Simulation summary

HSE06 on r²SCAN geometries gives a Zn atom (bonded to 4 O; 3.65 Å from the defect) at an O vacancy (charge +2; the missing O was bonded to 1 In, 1 Ga and 2 Zn; nearest metals In at 2.3 Å, Zn at 2.4 Å, Zn at 2.5 Å, Ga at 2.8 Å and Zn at 3.4 Å) in amorphous InGaZnO4 of low density (5.24 g/cm³) (remark: such values missed their lab check; a learned potential made the glass) a quadrupole coupling C_Q of ⁶⁷Zn of -26.2 MHz.

r2SCAN gives a Zn atom (bonded to 3 O at 1.83 to 1.92 Å) in a-In–Ga–Zn–O with cation ratio In:Ga:Zn = 2:1:1 (pristine, quenched model 1) (remark: such values missed their lab check; a learned potential made the glass) a quadrupole coupling C_Q of ⁶⁷Zn of 57.3 MHz and a field-gradient asymmetry η of 0.42.

r²SCAN with semicore states predicts that a Zn atom (bonded to 4 O at 1.90 to 2.01 Å) in amorphous In-Ga-Zn oxide (In:Ga:Zn = 1:1:4) (defect-free, quenched sample 4) (remark: such values missed their lab check; a learned potential made the glass) has a quadrupole coupling C_Q of ⁶⁷Zn of -21.6 MHz.

HSE06 on r²SCAN geometries gives a Zn atom (bonded to 4 O; 2.69 Å from the defect) at interstitial H (charge -1; as a hydroxyl; nearest metals Zn at 2.5 Å, Zn at 2.6 Å, Zn at 2.7 Å, Zn at 3.0 Å and Zn at 3.0 Å) in amorphous GaZnO_x (Ga/Zn = 1/5) (remark: such values missed their lab check; a learned potential made the glass; it may ionize in a larger cell; metals trap two of the electrons, and in HSE06 such forms are almost never as stable as charge +1) a quadrupole coupling C_Q of ⁶⁷Zn of 14.2 MHz.

r2SCAN predicts that a Zn atom (bonded to 4 O; 3.05 Å from the defect) at interstitial H (charge -1; as H on metal; nearest metals Zn at 1.7 Å, In at 2.0 Å, Ga at 2.5 Å, Zn at 3.0 Å and In at 3.1 Å) in amorphous In-Ga-Zn oxide (In:Ga:Zn = 4:2:3) (remark: such values missed their lab check; a learned potential made the glass; usually not the lowest form at this charge; includes a lasting rearrangement of the glass) has a quadrupole coupling C_Q of ⁶⁷Zn of -21.2 MHz and a field-gradient asymmetry η of 0.31.

HSE06 on r²SCAN geometries gives a Zn atom (bonded to 4 O; 3.04 Å from the defect) at interstitial H (charge +1; as a hydroxyl; nearest metals In at 2.5 Å, In at 2.7 Å, In at 2.7 Å, Zn at 2.8 Å and Zn at 3.0 Å) in amorphous In-Ga-Zn oxide (In:Ga:Zn = 5:1:6) (remark: such values missed their lab check; a learned potential made the glass) a quadrupole coupling C_Q of ⁶⁷Zn of 32.8 MHz.

HSE06 on r²SCAN geometries gives a Zn atom (bonded to 4 O; 2.59 Å from the defect) at interstitial H (charge -1; as H on metal; nearest metals Zn at 1.7 Å, In at 1.9 Å, Zn at 2.6 Å, Zn at 2.8 Å and Zn at 3.2 Å) in amorphous In-Zn oxide (In:Zn = 1:3) (remark: such values missed their lab check; a learned potential made the glass; usually not the lowest form at this charge) a quadrupole coupling C_Q of ⁶⁷Zn of 18.8 MHz.

HSE06 on r²SCAN geometries predicts that a Zn atom (bonded to 4 O; 4.00 Å from the defect) at an O vacancy holding one H (charge -1; as H on metal; the missing O was bonded to 4 In; nearest metals In at 1.9 Å, In at 2.1 Å, In at 2.3 Å, In at 2.6 Å and Zn at 3.1 Å) in amorphous InZnO_x (In/Zn = 1/1) (remark: such values missed their lab check; a learned potential made the glass; it may ionize in a larger cell; metals trap two of the electrons, and in HSE06 such forms are almost never as stable as charge +1) has a quadrupole coupling C_Q of ⁶⁷Zn of 25.7 MHz.

r2SCAN predicts that a Zn atom (bonded to 4 O; 2.44 Å from the defect) at interstitial H (charge +1; as a hydroxyl; nearest metals Zn at 2.4 Å, Zn at 2.6 Å, Zn at 2.6 Å, Zn at 2.6 Å and Zn at 2.7 Å) in amorphous InZnO_x (In/Zn = 1/2) (remark: such values missed their lab check; a learned potential made the glass; the structure isn't a minimum in HSE06) has a quadrupole coupling C_Q of ⁶⁷Zn of 25.7 MHz and a field-gradient asymmetry η of 0.73.

HSE06 on r²SCAN geometries gives a Zn atom (bonded to 4 O; 3.54 Å from the defect) at an O vacancy (charge 0; the missing O was bonded to 2 Ga and 1 Zn; nearest metals Ga at 1.3 Å, Ga at 1.3 Å, Zn at 3.0 Å, Zn at 3.0 Å and Zn at 3.5 Å) in amorphous In-Ga-Zn oxide (In:Ga:Zn = 1:3:6) (remark: such values missed their lab check; a learned potential made the glass; includes a lasting rearrangement of the glass) a quadrupole coupling C_Q of ⁶⁷Zn of 36.3 MHz.

r2SCAN gives a Zn atom (bonded to 4 O; 3.40 Å from the defect) at an O vacancy (charge +2; the missing O was bonded to 2 In and 1 Ga; nearest metals In at 2.2 Å, Ga at 2.5 Å, In at 2.5 Å, Zn at 3.4 Å and In at 3.9 Å) in a-In–Ga–Zn–O with cation ratio In:Ga:Zn = 1:1:2 (remark: such values missed their lab check; a learned potential made the glass; includes a lasting rearrangement of the glass) a quadrupole coupling C_Q of ⁶⁷Zn of 19.6 MHz and a field-gradient asymmetry η of 0.18.